r2SCAN+rVV10 run on monoclinic (P21/c) ZrO2 with Mg on 6.25% of the cation sites and compensating vacancies on 3.12% of the O sites, stress-free, one quasi-random Zr30Mg2O62 cell (remark: not checked against measurements) finished: shortest axis of the pseudocubic unit cell = 5.143 Å, length of the middle pseudocubic axis = 5.183 Å, longest edge of the pseudocubic cell = 5.309 Å